First-principles data

DFT (LDA) predicts that In3BN4 [No. 215] has an E_mix (ref. BN and InN, both F-43m) of 296.6 meV/atom. DFT-r2SCAN predicts that InBN2 [No. 115] (remark: doubtful: it includes the strain energy of another functional's geometry) has an E_mix (ref. BN and InN, both F-43m) of 639.9 meV/atom.